* HfMoCN (P3m1), O substituting for N, 1 in 9: r²SCAN cell parameter a 2.988 Å, c lattice constant 5.773 Å, average bond length at the dopant site (6 nearest neighbors) 2.279 Å, relative change in mean atomic volume 0.163 %
* SnTiHf4Si2O16 (P-4m2, #115): LDA formation enthalpy -3.38 eV per atom